Simulation summary

Formula & Case & Functional & Remark & Excess stress per surface in the direction of the 5.01 Å cell edge (positive values tensile) [N/m] & Half the slab's total excess 2D stress perpendicular to the 5.01 Å lattice vector (tensile positive) [N/m] & per-face excess shear stress magnitude along the 5.01 Å cell vector [N/m] \\
\hline
freestanding HfO$_{2}$ membrane with (001) faces and 2 cation layers, derived from the polar oIII polymorph (Pca2_1) & polar c axis, 1×2 supercell, 1 O²⁻ added to the positive surface and as many removed from the negative surface per 52 Å² cell, surfaces labeled by the as-cut polarization & r2SCAN+rVV10 & not checked against measurements; the film left that phase as it relaxed, and what it became depends on the search & -0.55 & 0.90 & 0.01 \\